product complex of the gas-phase abstraction Ru(CH2CHCHCH2)(PhEt) + O → Ru(cyclo[C(CHCH3)CHCHCHCHCH])(CH2CHCHCH2) + OH, triplet; PhEt: ethylbenzene; ωB97X-D3(BJ); length of the C–H bond that is cleaved in the reaction: 2.99 angstrom; Mayer bond order for the carbon–hydrogen bond that undergoes cleavage in the reaction: 0.00; O–H separation for the bond created by the reaction: 0.96 angstrom; O–H Mayer BO (bond made in the reaction): 0.96
gas-phase abstraction Cu(P(CH3)3)(acac) + OH → Cu(P(CH2)(CH3)2)(acac) + H2O, acac: acetylacetonate; ωB97X-D3(BJ); length of the first reactant's carbon–hydrogen bond undergoing reaction: 1.10 angstrom; Mayer bond order of the reacting C-H bond in the first reactant: 0.94; Hirshfeld partial charge on the Cu atom of the first reactant: 0.29 e; Hirshfeld charge of the reaction-site C atom in the first reactant: -0.17 e